We ran DFT-PBEsol on MgNiCr4O8 [F-43m] (remark: doubtful) and found that its N(E) within ~0.4 eV of EF is 0.358 states/eV per atom, its spin polarisation in the vicinity of the Fermi level is 97.81 % and its largest local spin magnetic moment μ_spin is 2.726 Bohr magnetons.
We ran PET-OMat-S (machine-learned potential) on In₂AlN₃ [Cmc2₁] (under biaxial strain of -1.6% in the (100) plane) and found that its volume is 14 Å³/atom.
When LiScAs₂O₇ [C2] (uniaxial [100] strain of -2.4%) is calculated with DFT-PBEsol, the volume is 12 Å³/atom.
We ran DFT-r2SCAN on TaIrO4 [P21/c] (at 10 GPa) and found that its maximum distance from Ta to its first-shell neighbors is 2.012 Å and its volume change is -3.044 %.